{"compound": "intermetallic TaCuAl10", "space_group": "#2", "system": "neutral aluminum vacancy (V_Al) (next to 10 Al, 1 Cu and 1 Ta), supercell size: 36 atoms", "method": "r2SCAN", "N(E) within ~0.4 eV of EF [states/eV per atom]": 0.359}
{"compound": "hafnium zirconium titanium nitride Hf3ZrTi2N6", "space_group": "#2", "system": "vanadium on the titanium site, 1 of 4 replaced", "method": "LDA", "N(E) within ~0.4 eV of EF [states/eV per atom]": 0.383, "spin polarization around the Fermi energy [%]": 0.27, "maximum atom-resolved spin moment [μ_B]": 0.964}
{"compound": "scandium hafnium carbide ScHf2C3", "space_group": "#164", "system": "neutral scandium-on-hafnium antisite (Sc_Hf), supercell size: 24 atoms", "method": "PBEsol", "N(E) within ~0.4 eV of EF [states/eV per atom]": 0.365}
{"compound": "zirconium tantalum boride ZrTaB4", "space_group": "#191", "method": "WC", "N(E) within ~0.4 eV of EF [states/eV per atom]": 0.229}
{"compound": "intermetallic PtCoNi6", "space_group": "#123", "method": "r2SCAN+rVV10", "N(E) within ~0.4 eV of EF [states/eV per atom]": 1.087, "spin polarization around the Fermi energy [%]": -70.70, "maximum atom-resolved spin moment [μ_B]": 2.107}
{"compound": "W3MoTe8", "space_group": "Pm", "system": "neutral Te vacancy (site 8 of 8), 24-atom cell", "method": "PBE+D3(BJ)", "N(E) within ~0.4 eV of EF [states/eV per atom]": 0.359}
{"compound": "strontium palladium arsenide SrPd2As2", "space_group": "#139", "method": "PBE", "N(E) within ~0.4 eV of EF [states/eV per atom]": 0.453}
{"compound": "palladium monosilicide", "space_group": "#198", "method": "PBE", "N(E) within ~0.4 eV of EF [states/eV per atom]": 0.384}
{"compound": "intermetallic Pd2Au", "space_group": "#71", "system": "neutral gold vacancy (V_Au), supercell size: 27 atoms", "method": "r2SCAN", "remark": "doubtful", "N(E) within ~0.4 eV of EF [states/eV per atom]": 1.036}
{"compound": "Hf2ZrSe5Te", "system": "free-standing 2D crystal", "method": "LDA", "remark": "doubtful", "N(E) within ~0.4 eV of EF [states/eV per atom]": 0.139}
{"compound": "lithium platinum boride Li2Pt3B", "space_group": "#212", "method": "PBEsol", "N(E) within ~0.4 eV of EF [states/eV per atom]": 0.384}
{"compound": "α-diplatinum silicide", "method": "PBE", "N(E) within ~0.4 eV of EF [states/eV per atom]": 0.282}
{"compound": "lithium iron phosphide LiFeP", "space_group": "#129", "method": "SCAN", "N(E) within ~0.4 eV of EF [states/eV per atom]": 0.550}
{"compound": "ordered Hf0.25Zr0.5Ti0.25Si", "space_group": "#6", "method": "TPSS", "N(E) within ~0.4 eV of EF [states/eV per atom]": 0.341}
{"compound": "niobium subnitride", "space_group": "#164", "system": "vanadium on the niobium site, 1 of 18 replaced", "method": "PBE", "N(E) within ~0.4 eV of EF [states/eV per atom]": 0.483}
{"compound": "titanium vanadium aluminum carbide TiV3Al2C2", "space_group": "#156", "method": "revPBE", "N(E) within ~0.4 eV of EF [states/eV per atom]": 0.509}